Computed values

BeZnB4C4 in Pm by r2SCAN meta-GGA -> net spin moment 0.0 μB per atom
PtCuBe2 in Cmme by r2SCAN meta-GGA -> net spin moment 0.0 μB per atom
VCr2Si6 in Immm by DFT (PBE) -> net spin moment 0.0 μB per atom
K4CdZnS4 in Pccm by r2SCAN+rVV10 -> net spin moment 0.0 μB per atom